Calculated properties

When tetragonal Ti3Al (100) (space group I4/mmm) (3.9 Å film) is calculated with GGA-PBEsol, the work function Φ is 3.77 eV. We ran HSE on a (010) thin film of MnCr2TaO8 (about 10 Å thick (on the ordered crystal's own axes)) (remark: not the ground state) and found that its work function Φ is 7.10 eV. When hexagonal YbZnSn (10-10) (space group P6_3mc) (15.9 Å film) is calculated with optB86b-vdW, the work function Φ is 4.48 eV. We ran PBEsol+D3(BJ) on tetragonal Mg4In4Sn (001) (space group I4/mmm) (6.6 Å film) and found that its work function Φ is 3.97 eV.